First-principles data

Compound, Case, Method, Remark, Result
α-cristobalite SiO2(101) with a single-silanol surface concentration of 4.9 × 10¹⁴ cm⁻², "reaction O-SiHCl2* + NH3 → O-SiCl2(NH2)* + H2 (co-reactant's ligand exchange; following O-H* + SiHCl3 → O-SiHCl2* + HCl; the grafted Si is bonded to one O of the surface), lateral cell size 1.63 nm²", HSE06-D3(BJ)//r2SCAN+rVV10, r2SCAN+rVV10 missed its lab check on barriers, "Ea (from the adsorbed state) 1.50 eV; TS energy relative to isolated reactants 0.78 eV; reverse activation barrier Ea,r with respect to the adsorbed products 1.57 eV"
otherwise H-passivated Si(001)-2×1 surface, "reaction I* + H* → HI(g) (recombinative desorption) at the two atoms of one dimer (Si-I and Ge-H), lateral cell area of 2.36 nm²", ωB97M-V//r2SCAN+rVV10 with a CCSD(T) cluster correction, r2SCAN+rVV10 missed its lab check on barriers; a lower path may exist; no saddle was found, E_act 2.85 eV
SnF4 (001) surface, "ligand transfer F* + Hhfac → hfac* + HF, which hands hfac to a top Sn atom (originally bonded to 6 F), A = 1.65 nm² per surface cell", r2SCAN+rVV10, this method missed its lab check on barriers; a higher saddle may lie on the way, intrinsic activation energy (relative to the adsorbed reactant) 0.58 eV; transition state energy with respect to the separated reactants -0.14 eV; reverse barrier height referenced to the adsorbed products 0.00 eV
chlorine-terminated m-HfO2(-111) with a Cl surface density of 9.2 nm⁻², "ligand transfer Cl* + CF3COOH → CF3COO* + HCl, which hands CF3COO to a top Hf atom (originally bonded to 4 O and 3 Cl), A = 1.31 nm² per surface cell", HSE06-D3(BJ)//r2SCAN+rVV10, r2SCAN+rVV10 missed its lab check on barriers; a lower path may exist; includes the strain of a crowded layer, "intrinsic activation energy (relative to the adsorbed reactant) 1.55 eV; transition state energy with respect to the separated reactants 1.02 eV; maximum energy climb along the path through desorption, from any state to a later one 1.55 eV"
GaN(0001) with 0.75 ML OH and 0.25 ML H2O on the uppermost Ga atoms (ML per top Ga), "reaction O-H* + Si2Cl6 → O-Si(SiCl3)Cl2* + HCl (first ligand exchange; SiCl3 = trichlorosilyl), lateral cell area of 1.05 nm²", ωB97M-V//r2SCAN+rVV10, r2SCAN+rVV10 missed its lab check on barriers; a more strongly bound state lies off this path; other bonds change too; the polar slab has an unscreened field, activation barrier from the adsorbed state 0.57 eV
β-Si3N4(0001) surface with 6.0 NH2 groups and 6.0 NH groups per nm², "etch step (*N)ZrF3 + HF(g) + H2O(g) → *NH + H2O(g) + ZrF4(g) (HF breaking the last Zr-N back bond, with H2O as the proton's relay; once the site has reacted with 2 HF; Zr in place of the reacting Si atom; the site also has a dative bond to *NH2), 1.50 nm² slab model", rev-vdW-DF2//r2SCAN+rVV10, r2SCAN+rVV10 missed its lab check on barriers; a higher saddle may lie on the way, energy barrier from the adsorbed reactants to the transition state 1.02 eV; TS energy relative to isolated reactants -0.45 eV; reverse activation barrier with respect to the adsorbed final state 1.54 eV; overall activation barrier including desorption (largest uphill energy difference from any state to a later one) 2.16 eV
InF3(01-12), "ligand transfer F* + B(CH3)3 → CH3* + BF(CH3)2, which hands CH3 to a top In atom (originally bonded to 6 F), 1.17 nm² cell", r2SCAN+rVV10, this method missed its lab check on barriers, intrinsic activation energy (relative to the adsorbed reactant) 0.12 eV; transition state energy with respect to the separated reactants -0.31 eV; reverse barrier height referenced to the adsorbed products 0.42 eV
"hydroxylated bixbyite In2O3(111), with 3.4 bridging OH per nm²", "reaction O-H* + Sn(OMe)4 → O-Sn(OMe)3* + MeOH (first ligand exchange), 1.78 nm² cell", rev-vdW-DF2//r2SCAN+rVV10, r2SCAN+rVV10 missed its lab check on barriers; a lower path may exist; the saddle may be that of another motion, "activation barrier from the adsorbed state 1.07 eV; ETS relative to separated reactants -1.66 eV; Eb,rev referenced to the adsorbed products 0.28 eV; overall barrier height, largest energy difference between any state and a later, higher one, counting desorption 1.54 eV"
"Si(111), with one H on each top Si atom", "etch step (*Si)3SiH + Br(g) → (*Si)3Si• + HBr(g) (Br• taking H), 1.15 nm² cell", rev-vdW-DF2//r2SCAN+rVV10, r2SCAN+rVV10 missed its lab check on barriers; a barrierless path may exist; semilocal DFT tends to lower or remove radicals' barriers; the saddle may be that of another motion, kinetic barrier from the starting point of the reaction pathway 0.00 eV
adsorbate-free Ru(10-10), "etch step SF6(g) → 2 F (each on 2 Ru) + SF4 (on 1 Ru), where the SF4 is held only through its F, with no bond from its S to the surface (SF6 breaking its S-F bond), A = 0.92 nm² per surface cell", r2SCAN+rVV10, not checked against measurements; its electronic state is in doubt; r2SCAN+rVV10's magnetism here may be an artefact, "intrinsic activation energy (relative to the adsorbed reactant) 0.14 eV; effective barrier, defined as the largest rise from any state to a later state 0.14 eV"
hydroxylated rutile SnO2 (110) surface with terminal and bridging OH densities of 4.7 and 4.7 nm⁻² respectively, "reaction OH* + HCOOH → O2CH* + H2O (surface group's replacement), lateral cell area of 1.29 nm²", rev-vdW-DF2//r2SCAN+rVV10, not checked against measurements; sensitive to the slab's thickness, "activation barrier from the adsorbed state 1.00 eV; ETS relative to separated reactants 0.36 eV; Eb,rev referenced to the adsorbed products 1.00 eV"
diamond(100)-(2×1) surface whose dimer atoms each carry one H, "etch step H2O2(g) → H2O (near the surface, with no covalent bond to it) + O (on a further C and a further H), with the surface's C-H parted (the first reaction of H2O2 near the C-C dimer bond of (*C)2(*CH)CH), A = 1.01 nm² per surface cell", RPBE//r2SCAN+rVV10, r2SCAN+rVV10 missed its lab check on barriers; another bond may react more easily, "intrinsic activation energy (relative to the adsorbed reactant) 1.23 eV; transition state energy with respect to the separated reactants 1.32 eV; reverse reaction barrier 3.80 eV; effective barrier, defined as the largest rise from any state to a later state 1.32 eV"
AlF3/α-AlF3(01-12) with one AlF3 unit added, "ligand transfer F* + Hhfac → hfac* + HF, which hands hfac to the added Al atom (originally bonded to 5 F), A = 1.92 nm² per surface cell", rev-vdW-DF2//r2SCAN+rVV10, r2SCAN+rVV10 missed its lab check on barriers; a higher saddle may lie on the way; a lower path may exist; the barrier may be largely the molecule's release from another site, intrinsic activation energy (relative to the adsorbed reactant) 2.09 eV; transition state energy with respect to the separated reactants 0.59 eV; reverse barrier height referenced to the adsorbed products 0.07 eV
"(0001) surface of α-Al2O3, hydroxylated with 15.3 bridging OH per nm²", "reaction O-H* + InEt3 → O-InEt2* + C2H6 (first ligand exchange), lateral cell size 1.37 nm²", r2SCAN+rVV10, this method missed its lab check on barriers, "Ea (from the adsorbed state) 1.04 eV; TS energy relative to isolated reactants -0.39 eV; reverse activation barrier Ea,r with respect to the adsorbed products 1.76 eV; largest energy rise from any state to any later state along the reaction coordinate, including product desorption 1.04 eV"
"Ge(111), with one Br on each top Ge atom", "etch step (*Ge)2GeBr2 + HF(g) → (*Ge)GeBr2F + *GeH (HF breaking the Ge-Ge back bond; once the site has reacted with 1 Br2), 1.25 nm² cell", r2SCAN+rVV10, this method missed its lab check on barriers; a barrierless path may exist; a higher saddle may lie on the way; an adsorbed atom starts beneath the surface; includes the strain of a crowded layer; other bonds change too; the path was followed in a higher electronic state; the saddle covers only a later part of the step, activation energy referenced to the starting configuration of the path 1.14 eV; transition state energy with respect to the separated reactants -0.78 eV
"hydroxylated (010) surface of β-Ga2O3 with terminal and bridging OH densities of 5.8 and 5.8 nm⁻², respectively", "reaction O-GaMe2* + H2O2 → O-GaMe(OMe)* + H2O (oxidant's insertion; following O-H* + GaMe3 → O-GaMe2* + CH4; the grafted Ga is bonded to one O and one OH of the surface), lateral cell area of 1.37 nm²", rev-vdW-DF2//r2SCAN+rVV10, not checked against measurements, "activation barrier from the adsorbed state 0.83 eV; ETS relative to separated reactants -0.04 eV; Eb,rev referenced to the adsorbed products 4.45 eV"
bare NiO(100) surface, "etch step SF4(g) → F (on 1 Ni) + SF3 (on 2 Ni and 1 O), with the surface's Ni-O parted (SF4 breaking its S-F bond), A = 1.38 nm² per surface cell", ωB97M-V//r2SCAN+rVV10, not checked against measurements; no Hubbard U; the path starts from an adduct; the saddle covers only a later part of the step, "intrinsic activation energy (relative to the adsorbed reactant) 0.62 eV; transition state energy with respect to the separated reactants -0.25 eV; effective barrier, defined as the largest rise from any state to a later state 0.62 eV"
"hydroxylated monoclinic ZrO2(-111), with 2.3 terminal OH, 2.3 bridging OH and 2.3 H2O per nm²", "reaction O-H* + SiH2(NEt2)2 → O-SiH2(NEt2)* + HNEt2 (first ligand exchange), 1.33 nm² cell", RPBE//r2SCAN+rVV10, r2SCAN+rVV10 missed its lab check on barriers; a higher saddle may lie on the way; the saddle covers only part of the step, "Ea,fwd, largest local-minimum-to-saddle rise 0.20 eV; ETS relative to separated reactants 0.73 eV; Eb,rev referenced to the adsorbed products 0.63 eV; overall barrier height, largest energy difference between any state and a later, higher one, counting desorption 1.48 eV"
otherwise bare AlN(0001) with a 2x2 array of Al adatoms, "reaction AsH3(g) → AsH2* + H* (dissociative adsorption; AsH2 goes to the Al rest atom and H to the Al adatom) at an adatom and the nearest rest atom (bare Al and bare Al), lateral cell size 1.00 nm²", rev-vdW-DF2//r2SCAN+rVV10, r2SCAN+rVV10 missed its lab check on barriers; one fragment hasn't reached its own site, Ea (from the adsorbed state) 0.46 eV; TS energy relative to isolated reactants -0.56 eV
bare anatase TiO2 (101) slab, "reaction Ta(NMe2)5 → Ta(NMe2)4* + NMe2* (dissociative adsorption), lateral cell area of 1.16 nm²", r2SCAN+rVV10, this method missed its lab check on barriers; a lower path may exist; crowded by its periodic images, "activation barrier from the adsorbed state 0.67 eV; ETS relative to separated reactants -0.85 eV; Ea,rev 0.73 eV; energetic span of the reaction path (largest rise from any state to a later one) 0.67 eV"
Ta(110) with 0.8×10¹⁴ F/cm² on its terrace, "etch step *TaF + *F → TaF2(g) (the Ta is an adatom, and takes F from the terrace), A = 1.23 nm² per surface cell", RPBE//r2SCAN+rVV10, not checked against measurements; a higher saddle may lie on the way; its electronic state is in doubt, E_act 0.63 eV
bare (010) face of alpha-phase MoO3, "ligand transfer O* + GeF4 → O-GeF3* + F*, which hands F to a top Mo atom (originally bonded to 6 O), A = 1.29 nm² per surface cell", rev-vdW-DF2//r2SCAN+rVV10, not checked against measurements; the slab may be too thin, "intrinsic activation energy (relative to the adsorbed reactant) 0.78 eV; transition state energy with respect to the separated reactants 0.56 eV; reverse reaction barrier 0.14 eV; effective barrier, defined as the largest rise from any state to a later state 0.78 eV"
clean rutile-type GeO2(110), "etch step *GeBr2 + HBr(g) → *GeBr2-Br + H (on 1 O) (HBr splitting its H-Br bond; once the site has reacted with 2 HBr), 1.07 nm² slab model", rev-vdW-DF2//r2SCAN+rVV10, not checked against measurements; sensitive to the slab's thickness, energy barrier from the adsorbed reactants to the transition state 0.94 eV; TS energy relative to isolated reactants 0.45 eV; overall Ea (max. rise from any state to a later state) 0.94 eV
amorphous Na2Si2O5, "reaction Na-O + NH3 → Na-NH2 + H-O of one molecule with one Na-O bond, at one 2.28 Å bond picked as typical, with the attacked Na bonded to 5 O, and the leaving O to 1 Si and 3 Na at angles of 86°, 99° and 134° to the bond", PBE0-D3(BJ) on r2SCAN+rVV10 geometries, "barely checked against measurements; a learned potential made the glass; other bonds change too; probably about 0.2 eV too low, to judge by coupled cluster on molecules; the search is unsure in glasses with a metal; includes the molecule's move from another atom, where it may react more easily", activation energy Ea from the lowest-energy pre-reaction state at the bond 1.60 eV
ScF3(100) surface at its five-coordinated site, "ligand transfer F* + HI → I* + HF, which hands I to a top Sc atom (originally bonded to 5 F), A = 1.62 nm² per surface cell", ωB97M-V//r2SCAN+rVV10, r2SCAN+rVV10 missed its lab check on barriers; a barrierless path may exist; a higher saddle may lie on the way; the saddle covers only a later part of the step; the saddle may be that of another motion, activation energy referenced to the starting configuration of the path 0.54 eV; transition state energy with respect to the separated reactants -0.24 eV
bare (110) surface of GaAs, "etch step *AsH2 + *AsH → *As + AsH3(g) (AsH3 forming from AsH2 and a neighbouring AsH; once the site has reacted with 3 HBr), 1.35 nm² slab model", r2SCAN+rVV10, not checked against measurements; the initial surface may have a lower form, forward barrier height ΔE‡ 0.53 eV
SrTiO3 with an amorphous structure, "reaction Sr-O + H2 → Sr-H + H-O of one molecule with one Sr-O bond, via the lowest-energy TS located among the bonds studied", PBE0-D3(BJ) on r2SCAN+rVV10 geometries, "barely checked against measurements; a learned potential made the glass; probably about 0.2 eV too low, to judge by coupled cluster on molecules; the search is unsure in glasses with a metal; reducing the cations instead may be far more favourable; the attacked bond doesn't fully break; includes the molecule's move from another atom, where it may react more easily", activation energy Ea from the lowest-energy pre-reaction state at the bond 0.22 eV
amorphous GeSe, "reaction Ge-Ge + H2S → Ge-SH + H-Ge of one molecule with one Ge-Ge bond, at the bond with the lowest transition state found", PBE0-D3(BJ) on r2SCAN+rVV10 geometries, "barely checked against measurements; a learned potential made the glass; probably about 0.2 eV too low, to judge by coupled cluster on molecules", activation energy Ea from the lowest-energy pre-reaction state at the bond 0.50 eV
otherwise unpassivated GaSb(110) surface, "reaction Al(CH3)2* → AlCH3* + CH3* (decomposition of an adsorbed fragment; the group's CH3 moves to a surface Ga atom that is bonded to its site, and its Al atom bonds to a surface Ga atom that is bonded to its site) at two bonded surface atoms (Ga-CH3 and Sb-Al(CH3)2), lateral cell area of 1.58 nm²", rev-vdW-DF2//r2SCAN+rVV10, r2SCAN+rVV10 missed its lab check on barriers; the surface rearranged as it relaxed, "reaction barrier referenced to the starting point of the path 0.64 eV; Ea,rev 0.11 eV"
ZnF2(110), "ligand transfer F* + SiHCl(CH3)2 → H* + SiFCl(CH3)2, which hands H to a top Zn atom (originally bonded to 5 F), 1.65 nm² cell", r2SCAN+rVV10, this method missed its lab check on barriers; a lower path may exist; the barrier may be largely the molecule's release from another site, intrinsic activation energy (relative to the adsorbed reactant) 1.29 eV; transition state energy with respect to the separated reactants 0.13 eV; reverse barrier height referenced to the adsorbed products 1.33 eV